Calculated properties

* Mg₄CdS₅ [P3m1]: HSEsol formation energy -1.39 eV per atom
* Gd2O2(SeO4) [I-42m]: DFT (r2SCAN) formation energy -2.44 eV per atom
* KCr(CO₃)₂ [R3̄]: DFT (r2SCAN) formation energy -1.87 eV per atom
* LuSbO₄ [I4₁/a]: r2SCAN+rVV10 formation energy -2.62 eV per atom
* Cd₃GaSb₃ [Cc]: r2SCAN+rVV10 formation energy -0.02 eV per atom
* K₃Bi₂O₂F₅ [Cmcm], ISPIN = 1: DFT (r2SCAN) formation energy -2.42 eV per atom
* HgO [Pm3̄m]: r2SCAN+rVV10 formation energy -0.01 eV per atom [expt.: HgO (yellow, Pnma): formation enthalpy -90.46 kJ/mol, or -0.4688 eV/atom (298 K)]
* AgCd₂GaS₄ [I4̄]: HSEsol formation energy -0.69 eV per atom
* Cu2AlBS4 [Pmn21]: DFT (r2SCAN) formation energy -0.68 eV per atom
* NiAuSnBi [P3m1]: DFT (r2SCAN) formation energy -0.08 eV per atom
* WReCo3Ni3 [P-6m2]: DFT (r2SCAN) formation energy 0.08 eV per atom
* Sr2SiS4 [Fd-3m]: DFT (r2SCAN) formation energy -1.55 eV per atom
* Ni₇V₂O₁₁ [P1̄]: r2SCAN+U formation energy -1.54 eV per atom
* Mg₃Rh [C2/m]: DFT (r2SCAN) formation energy -0.32 eV per atom
* Mg₃Ti₄V₂N₉ [I4₁/a]: DFT (r2SCAN) formation energy -1.55 eV per atom
* CaFe₂PtO₆ [C2/c]: hybrid DFT (HSE06) formation energy -1.66 eV per atom
* Li₂EuO₂ [P3̄m1]: DFT (PBE) formation energy -2.14 eV per atom
* PbMnO(BO₃) [Pnma]: DFT (PBEsol) formation energy -1.83 eV per atom
* FeO [P4̄m2]: r2SCAN+U formation energy -1.37 eV per atom [expt.: FeO (Fm-3m): formation enthalpy -272 kJ/mol]
* Y₂Mn₄O₇ [C2/m]: r2SCAN+U formation energy -2.66 eV per atom
* Hf₃Pt₄ [R3̄]: DFT (r2SCAN) formation energy -1.17 eV per atom
* RbZn4Bi3 [R-3m]: DFT (PBE) formation energy -0.02 eV per atom
* GeS [R3m]: r2SCAN+rVV10 formation energy -0.20 eV per atom [expt.: GeS (Pnma): formation enthalpy -69 kJ/mol (298 K)]
* Tl₂PdI₄Br₂ [P2₁/c]: r2SCAN+rVV10 formation energy -0.48 eV per atom